Simulation summary

ruthenium (Ru) in P6_3/mmc, Cl-F pair (both atoms off-center substitutionals on Ru sites), 96-site supercell
functional: PBEsol on rescaled r2SCAN geometries
remark: the same calculation in r2SCAN missed its lab check on indium's pairs in Cu and Ag; may include binding to the vacancies beside the guests; the two sharing one site, which wasn't tried, may be lower
binding energy Eb in the most energetically favorable arrangement identified (positive values indicate attraction): 1.389 eV